DFT results

We ran DFT (PBE) on Ba3PbS (R-3c) and found that its density is 5.04 g/cm³ and its cohesive energy is 3.46 eV/atom.